| formula | case | method | remark | result |
|---|---|---|---|---|
| glassy InGaZnO4 | O atom (neighbours Ga at 1.94 Å (which has 4 O), Zn at 1.98 Å (5 O), In at 2.16 Å (6 O), In at 2.17 Å (6 O); 2.43 Å from the defect) at interstitial H (charge -1; as H on metal; nearest metals Ga at 1.6 Å, Zn at 1.8 Å, Ga at 2.9 Å, In at 3.0 Å and Ga at 3.2 Å) | HSE06 ΔSCF on r²SCAN geometries | not checked against measurements; a learned potential made the glass; usually not the lowest form at this charge; without the cell's charged background, about 0.2 eV higher per unit of positive charge | core-level O 1s binding-energy shift (relative to its element's mean in the defect-free film) -0.11 eV |
| amorphous gallium-zinc oxide (5:1 Ga:Zn) | O atom (neighbours Ga at 1.90 Å (which has 4 O), Ga at 1.95 Å (5 O), Ga at 2.01 Å (5 O), Zn at 2.03 Å (5 O)), defect-free, quenched sample 1 | r²SCAN ΔSCF | not checked against measurements; a learned potential made the glass | core-level O 1s binding-energy shift (relative to its element's mean in the defect-free film) 0.36 eV |
| low quartz (SiO2) | Ir_i, charge -1, atom: O with 2 Si at 1.77 Å and 1 Ir at 2.05 Å, 2.0 Å from the defect | r²SCAN ΔSCF | such values missed their lab check | core-level O 1s binding-energy shift (relative to the perfect crystal) -2.26 eV; initial-state part of the O 1s shift (relative to the perfect crystal) -1.23 eV; final-state (screening) part of the O 1s shift (relative to the perfect crystal) -1.03 eV |
| hydroxylated hexagonal La2O3(0001) surface at a coverage of 10.0 OH nm⁻² | surface O atom (bonded to 2 La, and to Zr of the adsorbate; level with the adsorbate-free surface's top heavy atom) beside the adsorbed product of the step O-H* + ZrCp(NMe2)3 → O-Zr(C5H5)(NMe2)2* + HNMe2, coverage 0.83 per nm² | r²SCAN ΔSCF on r²SCAN+rVV10 geometries | its lab check passed, but had no case like this; one of several forms of this termination; the surface is metastable, as it has a lower form; the substrate's O line converged slowly; the product may have lower forms; a little less sure, as it converged slowly | core-level O 1s binding-energy shift (relative to the substrate's own line) 0.62 eV; final-state (screening) part of the O 1s shift (relative to the substrate's own line) 0.16 eV |
| a-InGaZnO (In:Ga:Zn = 2:1:1) | O atom (neighbours Ga at 1.91 Å (which has 5 O), In at 2.08 Å (4 O), In at 2.25 Å (6 O), In at 2.43 Å (5 O); 3.39 Å from the defect) at an O vacancy holding one H (charge +1; as H on metal; the missing O was bonded to 3 In and 1 Zn; nearest metals In at 1.9 Å, In at 2.2 Å, In at 2.3 Å, Ga at 3.5 Å and Zn at 3.5 Å) | r²SCAN ΔSCF | not checked against measurements; a learned potential made the glass; includes a lasting rearrangement of the glass; without the cell's charged background, about 0.2 eV higher per unit of positive charge | core-level O 1s binding-energy shift (relative to its element's mean in the defect-free film) 0.76 eV |